First-principles data

According to SevenNet-l3i5 (machine-learned potential), the point defect Be_Al in Ga2AlSb3 (P3m1, No. 156) (1 in every 4 substituted) has an energy of substitution of 0.5 eV.
At the DFT (PBEsol) level, the point defect V_Zr (q = 0) in ZrHfO4 (P-4m2, No. 115) (24-atom host supercell, chemical potentials taken from the elemental phases) shows a ΔE_f of 16.5 eV.
At the rev-vdW-DF2 level, the Al2PAs (11-20) surface (R3m, No. 160) (11.8 Å thin film) (remark: doubtful: it includes the strain energy of another functional's geometry) shows an E_surf of 1.0 J/m2.
At the DFT (PBEsol) level, In3PSb2 (Pmm2) shows an average volume per atom of 31 Å^3/atom.
At the PW91 level, HfZr (R-3m, No. 166) (remark: doubtful: it includes the strain energy of another functional's geometry) shows a formation enthalpy of 0.1 eV/atom.
At the DFT (PBEsol) level, a (0001) thin film of titanium (around 12 angstroms thick, outermost titanium swapped out for niobium) shows an E_vac − E_F of 4.9 eV.
According to DFT (LDA), the point defect B_C (site 2 of 2) in 4H-silicon carbide (1 in every 16 substituted) (remark: doubtful: it includes the strain energy of another functional's geometry) has an energy of substitution of 2.1 eV.
At the DFT (LDA) level, the wurtzite aluminum arsenide (10-10) surface (P6_3mc, No. 186) (10.3 Å thin film) shows a mean NN distance of 2.404 angstrom, a separation of the film's two opposite outermost atomic planes of 8.531 angstrom and a minimum interatomic distance of 2.343 angstrom.
At the DFT (PBE) level, the FeCoB2 (010) surface (Amm2, No. 38) (7.2 Å thin film) shows an E_vac − E_F of 4.8 eV.
At the vdW-DF-C09 level, a neutral Si-on-Ge antisite in GeSi7 (R3) (32-atom cell) shows an average DOS within approximately ±0.4 eV of the Fermi level of 0.124 states/eV per atom.
According to PET-OMat-S (machine-learned potential), AlGaN2 (Pmn21) has a formation enthalpy of -1.0 eV/atom.
According to DFT (PBEsol), the Cu2Al3 (0001) surface (P-3m1, No. 164) (5.0 Å thin film) has a mean NN distance of 2.486 angstrom, a separation of the film's two opposite outermost atomic planes of 3.338 angstrom and a minimum interatomic distance of 2.472 angstrom.